Crystal	Space group	Case	Method	Remark	Transition level above valence band (+1/0) [eV]	Transition level below conduction band (+1/0) [eV]
BeAl2SiN4	I-42m	Tm on Al's site	r2SCAN with HSE06 band edges	4f levels left out	0.83	3.86